Computed values

## yttrium orthotantalate (YTaO4) [Pmn21], (100) facet, 10.6 Å slab
DFT-r2SCAN results
remark: doubtful: the cells may differ in a second way, such as a distortion that only some of them made, so their differences needn't come from the stated change
CBM depth below vacuum: 2.68 eV

## Ge1 Sc4 Te4(110) slab [C2/m], 7.6 Å slab
DFT-PBEsol results
calculated lowest direct band-gap energy E_dir: 0.544 eV

## Bi2 Ir1 Li1 O6 [R3], neutral oxygen vacancy (next to 1 Ir), 30 atoms per supercell, pure elements as reference
DFT-PBEsol results
defect formation enthalpy ΔH_f: 3.10 eV

## LN-type zinc tin trioxide, sodium-for-tin substitution, 1-in-8 replacement
DFT-r2SCAN results
energy of substitution: 6.29 eV

## Mg1 Ni8 Zr3 [Cm]
DFT-HSE06 results
N(E) within ~0.4 eV of E_F: 0.515 states/eV per atom

## F8 Zn2 Zr1 [C2/m]
WC results
remark: doubtful
hole eff. mass (directional harmonic avg.): 2.683 m₀

## Ti3Pt [Pm-3n], Ir substituting for Ti, 1 in 24
DFT-HSE06 results
energy of substitution: -1.71 eV

## orthorhombic calcium ferrate(IV), (100) facet, 5.3 Å slab
r2SCAN+SOC results
magnetic moment: 0.80 μB per atom